DFT results

- amorphous indium gallium zinc oxide with an atomic ratio of In:Ga:Zn = 4:1:1, O atom (bonded to 3 In and 1 Zn at 1.94 to 2.27 Å), quenched sample no. 4, free of defects: LAK on r²SCAN geometries (remark: such values missed their lab check; a learned potential made the glass) oxygen-17 quadrupolar coupling C_Q 2.10 MHz